Calculated properties

When the reaction Ru(tmm)(CO)3 → Ru(tmm)(CO)2* + CO (Ru(tmm)(CO)3 = tricarbonyl(trimethylenemethane)ruthenium) at a full inhibitor layer of HCOOH (bound by HCOOH + OH* → CHO2* + H2O; 1.4 per nm²) on SiOCH model surface of methylated a-SiO2 (2.8 Si-CH3/nm², 1.4 OH/nm²) (supercell area of 1.45 nm²) is calculated with r²SCAN+rVV10 (remark: an unconfirmed saddle; one patch of a glass that a learned potential made; the slab may have a lower form), the atoms-in-molecules (AIM) charge of the reacting O atom at the transition state is -1.67 e, the atoms-in-molecules (AIM) charge of the reacting Ru atom at the transition state is 0.87 e and the atoms-in-molecules (AIM) charge of the reacting C atom at the transition state is 1.13 e.
When the reaction O-H* + ZnEt2 → O-ZnEt* + C2H6 (first ligand exchange) on hydroxylated monoclinic HfO2(001), with 7.6 bridging OH per nm² (1.06 nm² cell) is calculated with r²SCAN+rVV10, the Bader partial charge of the reacting oxygen atom at the transition state is -1.30 e, the Bader partial charge of the reacting hydrogen atom at the transition state is 0.45 e, the Bader partial charge of the reacting zinc atom at the transition state is 1.02 e and the Bader partial charge of the reacting carbon atom at the transition state is -0.39 e.